DFT results

At the r²SCAN level, AsPU (space group P4/nmm) shows a P 3p orbital occupancy per atom of 3.4 and an occupied P 3p band center relative to the Fermi level of -2.50 eV. At the r²SCAN level, Al2CeZn2 (space group I4/mmm) shows an Al 3p orbital occupancy per atom of 2.6 and an occupied Al 3p band center relative to the Fermi level of -3.02 eV. At the r²SCAN+U level, CrF4Ra (space group I4/mcm) shows a modulus of the Cr atomic spin moment with SO coupling of 3.03 μB. At the r²SCAN level, YNi4Pd (space group F-43m) shows an average Bader volume of Y of 13.0 Å3, an average Bader volume of Ni of 12.6 Å3 and an average Bader volume of Pd of 17.9 Å3.